1. ZnDyCsTe3 [Cmcm]: optB88-vdW (remark: 4f levels left out) computed E_g 1.33 eV; vs lab value: band gap = 2.12 eV (approximate value)
2. In2Li2SiS6 [Cc], using the r²SCAN-relaxed structure: PBE0 computed E_g 3.96 eV; vs lab value: band gap = 3.61 eV
3. In2Te3 [Imm2]: rev-vdW-DF2 computed E_g 0.00 eV; vs lab value: In2Te3 (sphalerite, high-temperature, F-43m): band gap = 1.0 eV (298 K, approximate)
4. NaSb [P21/c], based on the r²SCAN-rVV10 crystal structure: an optimally tuned hybrid with spin-orbit coupling computed E_g 0.95 eV; vs lab value: band gap = 0.82 eV
5. hexagonal InGaO3 [P63/mmc]: optB88-vdW computed E_g 1.41 eV; vs lab value: InGaO3 (β-Ga2O3 type, C2/m): band gap = 3.3 eV (approximate)
6. BeAl6O10 [P21/c]: AM05 computed E_g 5.42 eV
7. zinc-blende CdTe: HSEsol computed E_g 1.51 eV; vs lab value: band gap = 1.45 eV (bulk)
8. stannite Cu2CdSnSe4 [I-42m], on the r2SCAN structure: hybrid DFT (HSE06) computed E_g 0.61 eV; vs lab value: band gap = 0.89 eV (tetragonal)